DFT results

crystal  symmetry  case  method  remark  mean electron effective mass [electron masses]
TiSHCl  R3m  (0001) biaxial strain, ε = -1.6%  HSE06+D3  -  1.37
HgGa2S2Se2  P1  -  HSE03  -  0.18
2H-MoTe2  P63/mmc  (11-20) biaxial strain, ε = +0.75%  HISS  doubtful  0.48
Ta4Ir5P5  I-4  at p = 6 GPa  HSE06 hybrid DFT  doubtful  0.48
C2H3P  Cmc21  -  vdW-DF2  -  1.54
W2Mo2Se3Te5  Cm  at 4 GPa  rev-vdW-DF2  doubtful  0.44
Ac2O3  P-3m1  (0001) biaxial strain, ε = -1%  HSE06 hybrid DFT  -  0.31
HfWO5  C2/m  -  DFT (PBEsol)  doubtful  1.30
MoWN4  P-6m2  (11-20) biaxial strain, ε = +3%  HSE06 hybrid DFT  doubtful: two programs disagree under PBEsol  0.45
AsOFCl2  P21/c  at p = 4 GPa  rev-vdW-DF2  -  0.77
C5RuSe5  C2/c  -  rVV10  -  2.92
La2OSeF2  R-3m  -  AM05  -  1.48
Li2HgSiS3Se  Cm  -  DFT (PBEsol)  -  0.22
Al6Te2Se3S  P3m1  (0001) biaxial strain, ε = +1%  HSEsol  -  0.43
Pb3Ti2SnO9  Cm  uniaxially strained by -4.5% along [001], zero transverse strain  AM05  -  1.25
CsScTe2  P63/mmc  -  DFT (PBEsol)  -  0.53
β-CuAlO2  -  -  r2SCAN meta-GGA  -  0.55
TiP2O6F2  P-3m1  -  r2SCAN+D3(BJ)  doubtful  1.49
Xe  P63/mmc  at p = 4.5 GPa  EV93  -  0.53
Lu2OS2  P21/c  -  r2SCAN meta-GGA  -  1.75
YSb2O4Cl  P4/mmm  -  r2SCAN meta-GGA  -  0.28
Al5GaSb5As  P1  -  HSE06 hybrid DFT  -  0.17
BaAs2O6  C2/c  +0.75% uniaxial strain along [001]  r2SCAN meta-GGA  -  0.50
HgZn3SSe3  Cm  +1.2% biaxial strain in the (001) plane  DFT (PBEsol)  -  0.06